Computed values

Compound; Space group; System; Method; Remark; Most positive stable charge [e]; Minimum stable charge q_min [e]
cuprite (Cu₂O); -; Hf_Cu; r²SCAN with HSE06 band edges; a further charge may be stable; 3; 1
α-TeO₂; P4₁2₁2, no. 92; Sb_Te; r²SCAN with HSE06 band edges; "a further charge may be stable; this method missed its lab check"; 1; -1